DFT-PBE run on Na4MgZnSi2O8 in P1 finished: energy of mixing from Na2MgSiO4 and Na2ZnSiO4 in the Pc structure = -0.156 meV/atom